Crystal & Symmetry & System & Theory & Substitution energy [eV] \\
\hline
Mg2Cd3Zn3S8 & Pm & Be substituting for Mg (site 2 of 2), 1 in 4 & DFT-PBEsol & 1.03 \\